Computed values

Formula	Symmetry	Functional	avg. distance from C to its 6 NNs [Å]	avg. distance from B to its 6 NNs [Å]
B3CNb8	C2/m	r2SCAN meta-GGA	2.200	2.252